formula; symmetry; method; result
InAg₂Au; I4̄m2, no. 119; GGA-PBEsol; "C13 111.2 GPa; C33 131.1 GPa; C44 43.29 GPa; Poisson's ratio (Voigt–Reuss–Hill average) 0.398; longitudinal acoustic velocity (polycrystalline average) 3.489 km s⁻¹; speed of sound (shear waves, polycrystal) 1.435 km s⁻¹"
Sn₂FeY₆; P6̄2m, no. 189; GGA-PBEsol; "C13 47.59 GPa; C33 72.04 GPa; C44 43.95 GPa; largest local magnetic moment (spin contribution) 1.464 μ_B; Poisson's ratio (Voigt–Reuss–Hill average) 0.268; longitudinal acoustic velocity (polycrystalline average) 4.186 km s⁻¹"
Co₈Fe; I4/mmm, no. 139; GGA-PBEsol; "C13 196.8 GPa; C33 324.1 GPa; C44 155.2 GPa; largest local magnetic moment (spin contribution) 2.585 μ_B; Poisson's ratio (Voigt–Reuss–Hill average) 0.302; longitudinal acoustic velocity (polycrystalline average) 6.449 km s⁻¹"
Pt₂Nb; I4/mmm, no. 139; GGA-PBEsol; "C13 177.2 GPa; C33 489.1 GPa; C44 97.63 GPa; Poisson's ratio (Voigt–Reuss–Hill average) 0.377"